First-principles data

In3CuAl3Ge2 [P-62m, no. 189]
functional: MACE-MPA-0 (machine-learned potential)
Hill shear modulus: 8.34 GPa
Young's modulus (Voigt–Reuss–Hill average): 23.85 GPa
elastic stiffness coefficient c11: 68.99 GPa
elastic stiffness coefficient c12: 61.91 GPa
elastic stiffness coefficient c13: 45.16 GPa
elastic stiffness coefficient c33: 69.73 GPa

Ba2SrO3 [Immm, no. 71], Immm order
functional: r²SCANh
calculated E_gap: 3.34 eV

Ba5Mn5O13 [P4/m, no. 83], on the lattice of Sr5Mn5O13
functional: DFT-PBEsol
average DOS within approximately ±0.4 eV of the Fermi level: 0.152 states/eV per atom
degree of spin polarisation around E_F: 55.72 %
maximum local spin moment: 3.059 μ_B

In3AlN2P2 [Cm]
functional: optB88-vdW
average DOS within approximately ±0.2 eV of the Fermi level: 0.082 states/eV per atom

SrRhIrGe2 [I-4m2, no. 119]
functional: PBEsol+DMFT
largest long-lived d-shell local moment in the paramagnetic state: 0.000 μ_B
largest instantaneous d-shell magnetic moment: 1.153 μ_B
mass enhancement m*/m: 1.024

HgSiS [P3m1, no. 156]
functional: r²SCAN+rVV10
elastic stiffness coefficient c33: 31.35 GPa
elastic stiffness coefficient c44: 1.20 GPa
ν_VRH: 0.336

TiNb2Ru4Al [R-3m]
functional: DFT-r2SCAN
volume per atom: 14.8 A^3/atom

PtS [P42/m]
functional: GFN1-xTB (tight binding)
m_e*: 0.48 m0

Mg2Sc6O [Fm-3m], -1.5% biaxial strain in the (110) plane
functional: DFT-r2SCAN
average DOS within approximately ±0.2 eV of the Fermi level: 0.921 states/eV per atom
strain-induced change in total energy: 4.479 meV per atom
average in-plane stress (tensile positive): -2.377 GPa

La4GeAsSe2 [Imma, no. 74], Imma order with 46% unlike pairs
functional: DFT-PBEsol
E_form: -1.65 eV/atom

BeCu2ZrS4 [I-42m, no. 121]
functional: mBEEF
remark: doubtful: it includes the strain energy of another functional's geometry
E_form: -0.95 eV/atom

Fe2CrCSn [P4/mmm, no. 123], -1% biaxial strain in the (001) plane
functional: DFT-PBEsol
magnetization M: 0.52 μB per atom

CO2 [Pa-3], at 3 GPa
functional: DFT (LDA)
orientationally averaged effective hole mass (harmonic average): 3.690 m0

HfPd2In [P4/mmm, no. 123], -1.5% uniaxial strain along [100]
functional: DFT (LDA)
volume per atom: 17.2 A^3/atom

C4H2N2Se4 [P21/c, no. 14], at 4.5 GPa
functional: rVV10
mass density: 4.069 g/cm^3
mean nearest-neighbour (NN) spacing: 1.425 angstrom
first-shell ⟨d⟩ at the Se site: 1.869 angstrom

PtGe4 [P3121, no. 152]
functional: DFT-r2SCAN
mass density: 8.954 g/cm^3
mean nearest-neighbour (NN) spacing: 2.568 angstrom
lattice parameter along the a axis: 6.312 angstrom
c-axis length: 7.829 angstrom
mean distance between the platinum site and the 8 closest atoms: 2.618 angstrom

GaAs5 [Cc], at 6 GPa
functional: HSE06+D3(BJ)
calculated E_gap: 0.00 eV

WCu8 [I4/mmm, no. 139]
functional: DFT-r2SCAN
mass density: 10.55 g/cm^3
mean nearest-neighbour (NN) spacing: 2.470 angstrom
lattice parameter along the a axis: 9.052 angstrom
c-axis length: 2.660 angstrom
mean distance between the copper site and the 8 closest atoms: 2.508 angstrom

SrPO3 [I4/mmm]
functional: DFT-r2SCAN
remark: doubtful
orientationally averaged effective hole mass (harmonic average): 0.794 m0

NaGe6 [Cmcm]
functional: DFT-HSE06
calculated E_gap: 0.00 eV

Pd6BiTe2 [I4mm, no. 107]
functional: DFT-HSE06
calculated E_gap: 0.00 eV

Co4RuNi [P-6m2, no. 187]
functional: r²SCAN+rVV10
remark: doubtful: it includes the strain energy of another functional's geometry
E_form: 0.10 eV/atom

K4RuO4 [C2/m]
functional: DFT-PBEsol
E_form: -1.30 eV/atom

YLuN2 [P-3m1, no. 164], +2.4% biaxial strain in the (0001) plane
functional: DFT-PBEsol
calculated E_gap: 0.00 eV

LaFCl2 [R3m, no. 160]
functional: HSE06+D3
mass density: 3.881 g/cm^3
mean nearest-neighbour (NN) spacing: 2.692 angstrom
lattice parameter along the a axis: 4.160 angstrom
mean distance between the chlorine site and the 6 closest atoms: 2.983 angstrom

VRh [P4/mmm, no. 123]
functional: DFT-r2SCAN
E_form: -0.40 eV/atom

PbZnTe2 [R3m], -1% biaxial strain in the (0001) plane
functional: DFT (LDA)
volume per atom: 32.5 A^3/atom

OsGaO4 [P21/c], -1% biaxial strain in the (100) plane
functional: DFT-r2SCAN
lattice parameter along the a axis: 5.490 angstrom
b-axis length: 4.467 angstrom
c-axis length: 5.422 angstrom
mass density: 8.687 g/cm^3
mean nearest-neighbour (NN) spacing: 1.931 angstrom
smallest first-neighbour distance of osmium: 1.908 angstrom

CsCrS2 [Immm, no. 71]
functional: DFT-r2SCAN
remark: doubtful
maximum local spin moment: 3.022 μ_B

Fe3N2 [R-3c, no. 167]
functional: SevenNet-0 (machine-learned potential)
remark: without LO-TO splitting
top zone-centre optical mode: 364 cm-1

Ca6STeSe4 [C2/m, no. 12]
functional: PET-MAD-S 1.6 (machine-learned potential)
volume per atom: 26.7 A^3/atom

Cd2ZnSe2Te [P3m1]
functional: MACE-MPA-0 (machine-learned potential)
Hill shear modulus: 16.17 GPa
Young's modulus (Voigt–Reuss–Hill average): 43.01 GPa
elastic stiffness coefficient c11: 68.09 GPa
elastic stiffness coefficient c12: 30.94 GPa
elastic stiffness coefficient c13: 26.49 GPa
elastic stiffness coefficient c33: 75.96 GPa